First-principles data

| crystal | space group | system | functional | remark | result |
|---|---|---|---|---|---|
| O interstitial in an amorphous In-Zn mixed oxide (In:Zn = 1:2 by moles of metal) | - | at a site where it rests at charge 0 as a peroxide ion, with O bonded to In at 2.18 Å, In at 2.23 Å, In at 2.32 Å, and O bonded to Zn at 2.02 Å, Zn at 2.05 Å, Zn at 2.27 Å, Fermi level at the conduction band minimum, against ½O2 | HSE06 (relaxed in HSE06) | a learned potential made the glass; not checked against measurements, and a related check on crystals missed; one site in one model; includes a lasting rearrangement of the glass | formation energy (charge 0) 0.72 eV |
| isolated neutral Rh–Au diatomic system | - | lowest electronic state found, head-on collision, vs. center-of-mass energy | scalar-relativistic CCSD(T) | not checked against measurements | distance of closest approach (at 1 eV) 1.983 Å; distance of closest approach (at 3 eV) 1.889 Å; distance of closest approach (at 10 eV) 1.708 Å; distance of closest approach (at 30 eV) 1.489 Å; distance of closest approach (at 100 eV) 1.220 Å |
| B2 ruthenium monoaluminide | Pm-3m, cubic | - | RPBE//rev-vdW-DF2 | - | harmonic enthalpy of formation at 298 K -0.630 eV/atom |
| rock-salt magnesia | - | substitutional carbon on the oxygen site, charge -2, atom: Mg with 1 C at 2.05 Å and 5 O at 2.16 to 2.19 Å, 2.1 Å from the defect | r²SCAN ΔSCF | such values missed their lab check, which had only other elements; the frozen core may make Mg's shifts 10 to 20% too large | core-level Mg 2p binding-energy shift (relative to the perfect crystal) -2.10 eV; initial-state part of the Mg 2p shift (relative to the perfect crystal) -1.83 eV; final-state (screening) part of the Mg 2p shift (relative to the perfect crystal) -0.27 eV |
| gas-phase H-loss channel [CHF2OCH3]⁺ → [CHF2OCH2]⁺ + H | - | parent molecule: difluoromethyl methyl ether | ωB97M-V//ωB97X-D3(BJ) | not checked against measurements | dissociation energy at 0 K 0.97 eV |
| the gas-phase dissociation HfF4⁻ → HfF3 + F⁻ | - | - | ωB97M-V//ωB97X-D3(BJ) | not checked against measurements | dissociation energy at 0 K 3.98 eV |
| elemental silicon | Fd-3m, cubic | periodically ordered alloy containing 1 C_Si per 8 Si lattice sites, P-43m Si7C cell, zero net charge, [111] tensile loading, transverse and shear stresses relaxed | r²SCAN | - | volume change (at 12.5% tensile strain) 9.2 %; volume change (at 13.1% tensile strain) 9.8 %; volume change (at 13.8% tensile strain) 10.4 %; volume change (at 15% tensile strain) 11.8 % |
| a vacancy of O beside a vacancy of O in the same plane in free-standing monolayer SnO | - | - | r²SCAN+rVV10 | not checked against measurements | formation energy when neutral (from O2 gas) 8.34 eV; formation energy when neutral (Sn-rich) 3.08 eV; formation energy when neutral (O-rich) 8.34 eV |
| amorphous In2O3 | - | In atom (bonded to 6 O at 2.11 to 2.28 Å), defect-free, quenched sample 2 | r²SCAN | such values missed their lab check, which had only other elements; a learned potential made the glass | quadrupole coupling C_Q of ¹¹⁵In 116 MHz; field-gradient asymmetry η 0.71 |
| metathesis reaction VCl4 + Al(CH3)3 → V(CH3)Cl3 + Al(CH3)2Cl in the gas phase | - | - | ωB97X-D3(BJ) | - | reaction entropy at 298 K and 1 bar 16.0 J/(mol K); zero-point contribution to the reaction enthalpy 1.0 kJ/mol |
| Mo(110) with adsorbed CH3CHCH | - | - | rev-vdW-DF2 | some starts fell apart, so it may be short-lived | shortest bond from adsorbate C to surface Mo 2.21 Å; shortest bond from adsorbate H to surface Mo 1.98 Å; longest C-H bond length within the adsorbate 1.17 Å; longest C-C bond length within the adsorbate 1.52 Å |
| gas-phase dissociative electron attachment e⁻ + AsH(tBu) → AsH⁻ + tBu | - | - | B2GP-PLYP-D3(BJ)//ωB97X-D3(BJ) | not checked against measurements | thermochemical threshold energy at 0 K 1.24 eV |
| anatase TiO2 co-doped with 1 Ga and 1 P on Ti sites per 8 formula units | - | lowest-energy arrangement identified, zero stress, space group P1, ideal anatase setting with a ≤ b, monodomain, clamped (constant-strain) response at 0 K | LDA | the same calculation in r2SCAN+rVV10 missed its lab check | permittivity between fields of ±1 MV/cm (along b) 31.4; polarization induced by 1 MV/cm (along b, in the stiffer sense) 2.68 μC/cm²; energy density stored at 1 MV/cm (along b, in the stiffer sense) 1.33 J/cm³; polarization induced by 1 MV/cm (along b, in the softer sense) 2.71 μC/cm²; energy density stored at 1 MV/cm (along b, in the softer sense) 1.35 J/cm³ |
| bare, unpassivated (100) TiN | - | surface Ti atom (bonded to 5 N, and to F of the adsorbate; 0.1 Å above the adsorbate-free surface's top heavy atom; one of 2 alike) beside reacted XeF2 (split into Xe (on Ti) and 2 × F (on Ti)), areal coverage of 0.86 per square nanometer | r²SCAN ΔSCF on r²SCAN+rVV10 geometries | its lab check passed, but had no case like this; other products may be lower | core-level Ti 2p3/2 binding-energy shift (relative to the substrate's own line) 0.92 eV; initial-state part of the Ti 2p3/2 shift (relative to the substrate's own line) 0.88 eV; final-state (screening) part of the Ti 2p3/2 shift (relative to the substrate's own line) 0.04 eV |
| peroxide center from intrinsic hole trapping (q = +2) in amorphous indium-gallium-zinc oxide with a metal atom ratio of 4:2:3 | - | on atoms no more than a few Å from an O site at the VB top that originally had Zn–O bonds of 1.93 and 2.02 Å and one In–O bond of 2.06 Å | r²SCAN | a learned potential made the glass; not checked against measurements, and a related check on crystals missed; a single hole may be bound too weakly; one site in one model; the holes would rather be in the valence band | effective correlation energy U 0.19 eV |
| Nb3P | P42/n, tetragonal | - | rev-vdW-DF2 | not checked against measurements | energy of formation (from solid Nb and black phosphorus) -0.66 eV per atom |
| H-covered Si(001)-2×1 | - | reaction SiH3(g) + H* → SiH4(g) (abstraction by a radical) at a surface Ge atom next to Ge, 2.36 nm² cell | transition-state theory on RPBE//r²SCAN+rVV10 | r2SCAN+rVV10 missed its lab check on barriers | log10 of the rate of crossing the barrier in s⁻¹ (from the gas at 1 Torr, per free site, 400 °C) 1.4; log10 of the rate of crossing the barrier in s⁻¹ (from the gas at 1 Torr, per free site, 600 °C) 2.0; log10 of the rate of crossing the barrier in s⁻¹ (from the gas at 1 Torr, per free site, 800 °C) 2.4; log10 of the rate of crossing the barrier in s⁻¹ (from the gas at 1 Torr, per free site, 1000 °C) 2.7 |
| gas-phase dissociation Al(allyl)3⁺ (rearranged) → Al(allyl)2⁺ + allyl | - | - | ωB97M-V//ωB97X-D3(BJ) | not checked against measurements | dissociation energy at 0 K 0.87 eV |
| am-InGaZnO4 | - | Zn atom (bonded to 5 O; 3.62 Å from the defect) at an O vacancy (charge +2; the missing O was bonded to 3 In and 1 Ga; nearest metals In at 2.2 Å, Ga at 2.4 Å, In at 2.4 Å, In at 2.6 Å and Ga at 3.4 Å) | r²SCAN | such values missed their lab check; a learned potential made the glass | quadrupole coupling C_Q of ⁶⁷Zn 37.9 MHz; field-gradient asymmetry η 0.25 |
| the reaction SiCl* → Cl* + Si* on Ni-terminated δ-Ni2Si(100) (axes b < a < c) | - | - | rev-vdW-DF2 | not checked against measurements; the surface itself rearranges | reaction energy (each species adsorbed separately) -0.21 eV |
| gas-phase negative ion formation via e⁻ + MgF(NH2) → Mg(NH2) + F⁻ | - | - | ωB97M-V//ωB97X-D3(BJ) | not checked against measurements | thermochemical threshold energy at 0 K 2.79 eV |
| methylated amorphous SiO2 (a model of SiOCH), with 2.8 Si-CH3 and 1.4 OH per nm² | - | reaction Ru(dmbd)(CO)3 → Ru(dmbd)(CO)2* + CO (Ru(dmbd)(CO)3 = tricarbonyl(2,3-dimethylbutadiene)ruthenium) at a full inhibitor layer of (dimethylamino)trimethylsilane (bound by SiMe3(NMe2) + H* → SiC3H9* + C2H7N; 0.7 per nm²), 1.45 nm² cell | r²SCAN+rVV10 | not checked against measurements; from a constrained structure, not a true saddle; one patch of a glass that a learned potential made; the slab may have a lower form | transition-state energy (relative to the separated reactants) 1.28 eV; activation barrier (from the adsorbed state) 1.89 eV; shift of the transition-state energy by the inhibitor (inhibited less uninhibited surface, each at its best site) 0.35 eV |
| a-Al2O3 surface, F surface density 7.2 nm⁻² | - | reaction Al(acac)3* → Al vacancy + Al(acac)3(g) at a top Al atom (originally bonded to 2 O and 2 F), lateral cell area of 1.11 nm² | rev-vdW-DF2//r²SCAN+rVV10 | not checked against measurements; a state may be metastable; crowded by its periodic images; one patch of a glass that a learned potential made; the surface is metastable, as it has a lower form | desorption energy of the etch product 1.88 eV |
| SiI2CH2CHCH2* → CH2CHCH2* + SiI2* on Si-terminated CoSi2(111) | - | - | rev-vdW-DF2 | this method missed its lab check | activation barrier from the adsorbed reactant 0.62 eV |